Simulation summary

Crystal & System & Functional & Remark & Shift of the onset of the O K-edge absorption (relative to the same atom without the defect) [eV] & Shift of the centroid of the O K-edge absorption (relative to the same atom without the defect) [eV] \\
\hline
amorphous InGaZnO$_4$ with a low mass density of 5.24 g cm⁻³ & O atom (of a hydroxyl; neighbours In at 2.14 Å (which has 6 O), In at 2.17 Å (5 O); H at 0.967 Å; 0.97 Å from the defect) at interstitial H (charge +1; as a hydroxyl; nearest metals In at 2.6 Å, In at 2.7 Å, Ga at 3.0 Å, Ga at 3.1 Å and Zn at 3.1 Å) & LAK with a full core hole on r2SCAN geometries & such values missed their lab check; a learned potential made the glass & 1.68 & 0.66 \\